Calculated properties

bare TiN(100), surface Ti atom (bonded to 5 N, and to B of the adsorbate; 0.1 Å below the adsorbate-free surface's top heavy atom) beside the adsorbed product of the step BCl3 → BCl2* + Cl*, coverage 0.86 per nm²; r2SCAN ΔSCF on r2SCAN+rVV10 geometries (remark: its lab check passed, but had no case like this; its calibration, in a metal, may not carry over; the product may have lower forms); binding energy of the Ti 2p3/2 photoemission line (zero at the Fermi level, calibrated using one measured line): 454.68 eV